{"formula": "MgBeTe2", "sg": "I-42d", "xc": "G0W0@r2SCAN", "calculated excess of the least direct gap over the band gap by G0W0, before the exciton [eV]": 0.00}
{"formula": "NPtV2", "sg": "P6_3/mmc, hexagonal", "xc": "r2SCAN meta-GGA", "volume [Å³/atom]": 12}
{"formula": "G-phase Al16Co7Zr6", "xc": "DFT (PBEsol)", "magnetic moment [μB/atom]": 0.0}
{"formula": "Fe7O8", "sg": "P-1, triclinic", "xc": "r2SCAN+U", "volume [Å³/atom]": 11}
{"formula": "Sr2(CN2)Cl2", "sg": "C2/m", "xc": "diffusion Monte Carlo on cohesion (with LDA's fixed nodes, against r2SCAN+rVV10)", "correction by diffusion Monte Carlo to the cohesive energy [eV per atom]": -0.11}
{"formula": "BeTe2Zn", "sg": "I-42d, tetragonal", "xc": "r2SCAN meta-GGA", "shear modulus [GPa]": 33, "Young's modulus [GPa]": 82}
{"formula": "SSc2Se2", "sg": "C2/m, monoclinic", "xc": "HSE06 hybrid DFT", "calculated band gap [eV]": 1.4}
{"formula": "MoNbO4", "sg": "Cmmm, orthorhombic", "xc": "r2SCAN meta-GGA", "shear modulus [GPa]": 78, "Young's modulus [GPa]": 209}
{"formula": "AgBi2Pt", "sg": "P-3m1, trigonal", "xc": "r2SCAN+rVV10", "volume [Å³/atom]": 24}
{"formula": "Li2MgH4", "sg": "Pbam", "case": "(010) surface", "xc": "r2SCAN meta-GGA", "ionization potential [eV]": 6.0}
{"formula": "CrTe5", "sg": "P2/m, monoclinic", "xc": "r2SCAN meta-GGA", "volume [Å³/atom]": 30}
{"formula": "LiPrSb", "sg": "P4/nmm", "xc": "r2SCAN meta-GGA", "volume [Å³/atom]": 25}